We ran r2SCAN meta-GGA on Heusler Ru2NbGa (space group Fm-3m) and found that its PDOS(E_F) of ruthenium 4d orbitals per eV per atom of Ru is 0.028, its PDOS(E_F) of niobium 4d orbitals per eV per atom of Nb is 0.10, its PDOS(E_F) of gallium 4s orbitals per eV per atom of Ga is 0.00 and its PDOS(E_F) of gallium 4p orbitals per eV per atom of Ga is 0.007.
We ran r2SCAN+U shifted to the HSE06 gap on α-FeSO4 (space group Cmcm) and found that its refractive index extrapolated to infinite wavelength is 1.70, its electronic dielectric constant is 2.89, its real refractive index (589 nm) is 1.72, its long-wavelength refractive-index anisotropy is 0.015, its Δn at 589 nm is 0.015 and its Abbe no. is 54.
When PdAg3 (space group Pm-3m) is calculated with r2SCAN meta-GGA, the formation enthalpy is -0.07 eV/atom.
We ran r2SCAN meta-GGA on ScHf2Cu4Ge4 (space group Immm, #71) and found that its intensity reflection coefficient at 450 nm is 50 %, its intensity reflection coefficient at 550 nm is 50 %, its intensity reflection coefficient at 633 nm is 49 % and its intensity reflection coefficient at 650 nm is 48 %.
We ran r2SCAN meta-GGA on LiAgCaCl4 (space group Imma) and found that its lithium electric field gradient (V_zz) is 0.044 ×10²¹ V/m², its asymmetry parameter η of the Li EFG tensor is 0.01, its abs(C_Q) for Li is 0.042 MHz, its highest Li NQR frequency is 0.021 MHz, its silver electric field gradient (V_zz) is -5.82 ×10²¹ V/m² and its asymmetry parameter η of the Ag EFG tensor is 0.53.
We ran r2SCAN meta-GGA on La2Ir4Sn3Sb (space group P-4m2) and found that its density of states at the Fermi energy is 0.38 per eV per atom.
When RbScTi2O6 (space group C2/c) is calculated with r2SCAN meta-GGA, the electron DOS effective mass is 3.1 mₑ, the CB effective density of states at room temperature is 1.4e+20 cm⁻³, the energy separation between the two lowest conduction bands is 0.50 eV, the m_h* is 5.0 mₑ, the m*_DOS,h is 6.6 mₑ and the effective DOS N_v (T = 300 K) is 4.3e+20 cm⁻³.
We ran r2SCAN+U+rVV10 on Tl2FeCl2F2 (space group C2/m, #12) and found that its m_h* along b is 9.2 mₑ.
When Pt2CuSn (space group Pmmn, #59) is calculated with r2SCAN meta-GGA, the number of electrons in occupied 5d states per Pt atom is 9.1, the mean energy of the filled platinum 5d states measured from the Fermi level is -3.63 eV, the number of electrons in occupied 3d states per Cu atom is 9.8, the mean energy of the filled copper 3d states measured from the Fermi level is -2.77 eV, the number of electrons in occupied 5s states per Sn atom is 1.4 and the mean energy of the filled tin 5s states measured from the Fermi level is -8.88 eV.
When CsCu3MnSe4 (space group P2_1/m, #11) is calculated with r2SCAN meta-GGA, the formation enthalpy is -0.61 eV/atom.
When CuIrTaO6 (space group P4_2nm, #102) is calculated with HSE06 hybrid DFT, the theoretical E_g (direct) is 1.51 eV.
We ran r2SCAN+U on VO(SeO3) (space group P2_1/c, #14) and found that its effective DOS N_v (T = 300 K) is 3.6e+20 cm⁻³, its VB1–VB2 splitting in the spin channel of the VBM is 0.00 eV and its energy distance to the opposite-spin VBM is 1.05 eV.
When Zr4GaAlC2 (space group P-6m2) is calculated with r2SCAN meta-GGA, the mean atomic volume is 17.2 Å^3/atom.
We ran r2SCAN+rVV10 on GaI3 (space group P2_1/c, #14) and found that its gallium electric field gradient (V_zz) is -7.97 ×10²¹ V/m², its asymmetry parameter η of the Ga EFG tensor is 0.65, its abs(C_Q) for Ga is 33.0 MHz and its highest Ga NQR frequency is 17.6 MHz.
We ran r2SCAN meta-GGA on K3PaO4 (space group P2/c, #13) and found that its electron m* at 2° relative to the c axis is 5.4 mₑ, its electron effective mass m* along a direction tilted 2° from the reciprocal axis a* is 17 mₑ and its electron effective mass along [010] is 46 mₑ.
When K2PtS2 (space group Immm, #71) is calculated with r2SCAN shifted to the HSE06 gap, the refractive index for 589 nm light polarised parallel to the a-axis is 2.73, the n (E ∥ b, λ = 589 nm) is 2.35 and the refractive index for 589 nm light polarised parallel to the c-axis is 2.00.
When AgSbSe (space group Pnma, #62) is calculated with r2SCAN+rVV10, the shortest Sb–Se distance is 2.57 angstrom and the shortest Ag–Se distance is 2.62 angstrom.
We ran r2SCAN meta-GGA on LaNiSb2 (space group I4/mmm, #139) and found that its optical absorption per unit volume of a small spherical particle in water between 400 and 700 nm is 19 μm²/μm³ and its optical absorption per unit volume of a small spherical particle in water between 700 and 1350 nm is 5.9 μm²/μm³.
When Ba2MgAg6Ga (space group R-3m, #166) is calculated with r2SCAN meta-GGA, the intensity reflection coefficient at 450 nm is 53 %, the intensity reflection coefficient at 550 nm is 67 %, the intensity reflection coefficient at 633 nm is 71 % and the intensity reflection coefficient at 650 nm is 71 %.
We ran r2SCAN meta-GGA on YMg5Sn6 (space group C2/m, #12) and found that its mean Bader atomic volume of yttrium is 18.1 Å^3, its mean Bader atomic volume of magnesium is 8.0 Å^3 and its mean Bader atomic volume of tin is 39.8 Å^3.
We ran r2SCAN meta-GGA on La3Ge7 (space group Cmmm, #65) and found that its intensity reflection coefficient at 450 nm is 53 %, its intensity reflection coefficient at 550 nm is 55 %, its intensity reflection coefficient at 633 nm is 61 % and its intensity reflection coefficient at 650 nm is 62 %.
When LiTbCu2P2 (space group P-3m1, #164) is calculated with r2SCAN meta-GGA, the L* (CIELAB colour) is 71, the a* value is 2, the color parameter b* is 0.00 and the CIE 1976 a,b chroma is 2.
When Co (space group Im-3m, #229) is calculated with r2SCAN meta-GGA, the ε_2^inter(0.5 eV) is 8.9, the ε_2^inter(0.75 eV) is 22, the ε_2^inter(1 eV) is 19, the ε_2^inter(1.25 eV) is 3.0, the ε_2^inter(1.5 eV) is 1.9 and the ε_2^inter(2 eV) is 5.4.
We ran r2SCAN+U+rVV10 on RbLiCoI4 (space group P2_1/m, #11) and found that its shortest Co–I distance is 2.59 angstrom, its shortest Li–I distance is 2.76 angstrom and its shortest Rb–I distance is 3.67 angstrom.